compound  system  functional  remark  transition level above valence band of In0.5Ga0.5As (0/-1) [eV]  transition level below conduction band of In0.5Ga0.5As (0/-1) [eV]  transition level above valence band of amorphous Al2O3 (0/-1) [eV]  transition level below conduction band of amorphous Al2O3 (0/-1) [eV]  transition level above valence band of In0.5Ga0.5As (0/-2) [eV]  transition level below conduction band of In0.5Ga0.5As (0/-2) [eV]
As_Ga near the interface of Al2O3-capped, cation-terminated In0.5Ga0.5As(001)  In0.5Ga0.5As side of interface 1 (upper cation-terminated (001) face, against Al2O3), 0.6 Å deep, coordinated by 2 As + 2 O  HSE06  one site in one model; one charge is only metastable; not converged with the cell's size; this method missed its lab check  1.64  -1.12  4.00  1.44  1.63  -1.11